| crystal | case | theory | result |
|---|---|---|---|
| silylation channel of the gas-phase Co(CH₂CHCH₂)(CO)₃ + Si₂H₆ reaction leading to Co(SiH₃)(CO)₃ + SiH₃CH₂CHCH₂ | - | ωB97X-D3(BJ) | R_Co–C (reacting bond in reactant 1) 1.99 Å; Mayer bond order of the reacting Co-C bond in the first reactant 1.93; Hirshfeld charge q_Co in reactant 1 -0.02 e; Si-Si bond length (reacting bond, second reactant) 2.33 Å; Mayer bond order of the reacting Si–Si bond in the second reactant 0.95; second reactant's Hirshfeld charge on the reaction-site silicon atom 0.2 e |
| transition state of the gas-phase silylation CoCp(CO)2 + SiH4 → Co(SiH3)(CO)2 + CpH | on the S = 1 surface | ωB97X-D3(BJ) | breaking cobalt–carbon bond distance 2.13 Å; breaking-bond Co-C MBO 1.12; breaking hydrogen–silicon bond distance 2.05 Å; breaking-bond H-Si MBO 0.26; length of the forming Co–Si bond 2.36 Å; forming-bond Co-Si Mayer BO 0.70 |
| gaseous Co(C2H4)2 | name: bis(ethylene)cobalt | ωB97X-D3(BJ) | distance from central Co to ligand C 1.993 Å; C2H4-Co-C2H4 angle 180 degrees |
| gas-phase ligand exchange between Co(CH₂CHCH₂)(CO)₃ and Zn(C₂H₅)₂ to form Co(C₂H₅)(CO)₃ and Zn(CH₂CHCH₂)(C₂H₅) | - | ωB97X-D3(BJ) | length of the newly formed Co–C bond in the first product 1.95 Å; MBO(Co–C) for the new bond in the first product 0.90; partial atomic charge (Hirshfeld) on Co in product 1 -0.03 e; Zn-C bond length in the second product (bond formed by the reaction) 1.96 Å; Mayer bond index for the Zn-C bond formed in the second product 1.02; Hirshfeld charge at the Zn center of the second product 0.49 e |
| gaseous Co(CO)2(NO)(N2) | - | PBE0-D3(BJ) | coordination bond length Co-C, central atom to ligand 1.811 Å; shortest Co-N distance, centre to ligand 1.673 Å; upper end of the range of central Co to ligand N distances 1.913 Å; intrinsic atomic orbital charge on the central Co 0.71 e; atoms-in-molecules (AIM) charge of the central Co atom 0.78 e |
| the gas-phase protolysis Co(CH2CHCH2)(CO)3 + CH3OH → Co(CH3O)(CO)3 + CH3CHCH2 | - | ωB97X-D3(BJ) | R_Co–C (reacting bond in reactant 1) 1.99 Å; Mayer bond order of the reacting Co-C bond in the first reactant 1.93; Hirshfeld charge q_Co in reactant 1 -0.02 e; r(H-O) for the reacting bond of reactant 2 0.96 Å; H–O Mayer bond order in the second reactant (reacting bond) 0.98 |
| gaseous Co(CO)3⁻ | singlet, anion of: tricarbonylcobalt | ωB97X-D3(BJ) | distance from central Co to ligand C 1.740 Å; angle C-Co-C 117 ° |
| gaseous Co(CO)2(NO)⁻ | doublet, anion of: dicarbonyl(nitrosyl)cobalt | ωB97X-D3(BJ) | distance from central Co to ligand C 1.757 Å; Co–N interatomic distance 1.711 Å; angle C-Co-C 100 °; C–Co–N angle 130 ° |
| gaseous Co(CO)2(NO)(PH3)⁻ | doublet, anion of: dicarbonyl(nitrosyl)(phosphine)cobalt | ωB97X-D3(BJ) | distance from central Co to ligand C 1.754 Å; Co–N interatomic distance 1.799 Å; Co–P interatomic distance 2.164 Å; angle C-Co-C 103 °; narrowest C–Co–N angle 115 °; ∠(C–Co–N)_max 119 ° |